Computed values

[PET-OMat-S (machine-learned potential)] Pb2CaSnTe4 (P2/m): ΔH_f = -0.68 eV/atom
[LDA] trigonal S2TeY3 (P-3m1, trigonal) (remark: doubtful: it includes the strain energy of another functional's geometry): ΔH_f = -1.97 eV/atom
[r2SCAN] orthorhombic Ge2LaSc (Amm2, orthorhombic): ΔH_f = -0.80 eV/atom
[r2SCAN+D3(BJ)-ATM] monoclinic CaK2S4Sn (P2/m, monoclinic): ΔH_f = -1.47 eV/atom